Calculated properties

| crystal | space group | case | method | remark | hole effective mass m$_{h}$* harmonically averaged over directions [m0] | observed |
|---|---|---|---|---|---|---|
| Bi$_{2}$Sb$_{4}$Se$_{6}$Te$_{3}$ | - | freestanding sheet, under an in-plane biaxial strain of +2.4% | DFT (PBEsol) | - | 0.972 | - |
| PbSc$_{2}$B$_{2}$O$_{7}$ | No. 155 | - | DFT-LDA | doubtful | 6.512 | - |
| 27R-silicon carbide | - | -2.4% [1$\bar{1}$00] uniaxial strain | GFN1-xTB (tight binding) | - | 1.043 | unstrained SiC (4H, P63mc): hole mass 1 m_e (density-of-states) |
| CsH$_{2}$AsO$_{4}$ (cesium dihydrogen arsenate) | No. 11 | - | DFT (PBE) | doubtful | 5.785 | - |
| Ge$_{2}$PBr | - | freestanding sheet, under an in-plane biaxial strain of +1% | DFT-LDA | doubtful | 0.276 | - |
| HfSnO$_{4}$ | No. 115 | - | SCAN | - | 1.732 | - |
| OsPSb | Pmn21 | - | DFT (PBEsol) | - | 0.863 | - |
| SnGeSi$_{2}$O$_{8}$ | No. 5 | - | DFT (PBE) | - | 3.508 | - |